Simulation summary

L12 trinickel silicide, +2% uniaxial strain along [110] / LDA / volume 10.1 A^3/atom
CoCu₄In intermetallic [F4̄3m, #216] / PET-OMat-S (machine-learned potential) (remark: not the ground state) / volume 13.5 A^3/atom
Sc6AlN7 [Immm], -0.8% biaxial strain in the (001) plane / r2SCAN+rVV10 / volume 10.8 A^3/atom
VSTe [R3̄m, #166] / r2SCAN+D3(BJ) / volume 22.0 A^3/atom
Sr₄SbAs [Cmcm, #63] / MACE-MPA-0 (machine-learned potential) / volume 35.7 A^3/atom
TiCuAl₃ intermetallic [P3m1, #156] / EAM (force field) / volume 17.6 A^3/atom
Li₂CaTiO₄ (lithium calcium titanium oxide) [I4̄2m, #121] / rigid-ion Morse (force field) / volume 11.4 A^3/atom
Ta₂MnRu intermetallic [Fm3̄m, #225] / r2SCAN / volume 14.9 A^3/atom
TiPtSi [F-43m], +3% biaxial strain in the (110) plane / LDA / volume 16.8 A^3/atom
BeTe [P42/mnm] / GFN1-xTB (tight binding) / volume 22.6 A^3/atom
BeGePAs [I2₁2₁2₁, #24] / PBEsol / volume 18.4 A^3/atom
GaAl₂PAs₂ [I4̄m2, #119], +2.4% biaxial strain in the (001) plane / PET-OMat-S (machine-learned potential) / volume 23.2 A^3/atom